Computed values

According to HISS, the Cl-decorated V_O near the interface of SiO2 on Si0.75Ge0.25(001) strained to match Si (distance from interface 1 into the Si0.75Ge0.25: 0.3 Å) (remark: one site in one model; not checked against measurements) has an Eb(Cl) at constant q = 0 (vs. free Cl atom, Eb > 0 means bound) of 2.23 eV, a Cl binding energy Eb (free-atom reference, EF at the Si0.75Ge0.25 VBM, positive = bound) of 3.36 eV, an energy cost of removing the bound Cl as a free atom with EF at mid-gap of Si0.75Ge0.25 of 2.77 eV and a binding energy relative to an isolated Cl atom with the Fermi level at the conduction band minimum of Si0.75Ge0.25 (positive = bound) of 2.26 eV.
At the HISS level, an O vacancy with added Cl near the interface of orthorhombic HfO2(100) on amorphous SiO2 (0.7 Å into the orthorhombic HfO2 from interface 1) (remark: one site in one model; not checked against measurements) shows an Eb(Cl) at constant q = +1 (vs. free Cl atom, Eb > 0 means bound) of 3.32 eV, an Eb(Cl) at constant q = 0 (vs. free Cl atom, Eb > 0 means bound) of 2.55 eV and a binding energy (positive if bound) relative to a free Cl atom (Fermi level at the CBM of orthorhombic HfO2) of 3.26 eV.